Calculated properties

MnIrGe (P-62m, #189) by r²SCAN -> average Bader charge of Mn 0.92 e, average Bader charge of Ir -1.16 e, average Bader charge of Ge 0.24 e
NpSi3 (Pm-3m, #221) by r²SCAN -> average Bader charge of Np 1.00 e, average Bader charge of Si -0.33 e
TlSrMoF6 (P-31c, #163) by r2SCAN+U -> average Bader charge of Tl 0.91 e, average Bader charge of Sr 1.74 e, average Bader charge of Mo 2.15 e, average Bader charge of F -0.80 e
Rb2CrCl3F (Immm, #71) by r2SCAN+U+rVV10 -> average Bader charge of Rb 0.85 e, average Bader charge of Cr 1.51 e, average Bader charge of Cl -0.81 e, average Bader charge of F -0.81 e